First-principles data

HSE predicts that C10H18N2O3 [No. 4] has a calculated minimum direct band gap of 6.45 eV and a calculated E_gap with SO coupling of 6.45 eV. HSE gives TlPbRhF6 [P-31c] a calculated minimum direct band gap of 3.89 eV, a calculated E_gap with SO coupling of 3.74 eV and a calculated lowest direct bandgap including spin-orbit interaction of 3.77 eV.